Calculated properties

At the rSCAN level, O6 Pb1 Ru2 Sn1 (R3) (remark: doubtful) shows a N(E) within ~0.2 eV of EF of 0.248 states/eV per atom.

At the GFN1-xTB (tight binding) level, Pb3 Se2 Te1 (P-3m1) (+0.75% isotropic strain within the (0001) plane) shows a volume per atom of 27 Å³/atom.

At the PET-OMat-S (machine-learned potential) level, MnP-type CrP (Pnma) (+1.5% biaxial strain in the (001) plane, other dimensions held) shows a strain energy of 6.287 meV per atom and an average in-plane normal stress (+ tensile, − compressive) of 5.202 GPa.

At the DFT-PBE level, ordered Ge0.5Sn0.5O2 (Cmmm) shows a volume per atom of 11 Å³/atom.

At the GW (G0W0 from PBE) level, zinc-blende Si0.5Ge0.5 (-1.2% isotropic strain within the (110) plane) shows a calculated minimum direct energy gap of 2.251 eV.

At the DFT-PBE level, Cr3 Sc2 Si5 (Ibam) shows a magnetization M of 0.0 μ_B/atom.

According to GFN1-xTB (tight binding), Mo3VS8 (Pmm2) (-0.5% biaxial strain in the (010) plane) (remark: doubtful: it relaxed to a cell whose proportions differ from the given one's by over 8%) has a calculated band gap Eg of 0.0 eV.

At the DFT-PBEsol level, La2 O4 Pd1 (I4/mmm) (lattice parameters set to La2CuO4 values) shows a mean nearest-neighbour (NN) spacing of 2.073 Å and a mean bond length between the Pd site and its 4 nearest neighbours of 1.885 Å.

At the DFT (r2SCAN) level, β-manganese pyrovanadate (ε = +3% along [100], all other strain components zero) shows a mean nearest-neighbour (NN) spacing of 1.798 Å, a minimum first-shell coordination distance d_min of Mn of 2.094 Å and a d_max from Mn to its first coordination shell of 2.248 Å.

According to HSE06@PBE, Al3 As1 P2 (Imm2) (+0.8% isotropic strain within the (001) plane) has a calculated minimum direct energy gap of 2.277 eV.

According to MACE-MPA-0 (machine-learned potential), a sheet of indium(III) chloride has a mean in-plane stiffness (2D Young's modulus) of 15.90 N/m.

According to hybrid DFT (HSE06), C2 Si1 Ti1 (P63mc) has a calculated minimum direct energy gap of 2.025 eV.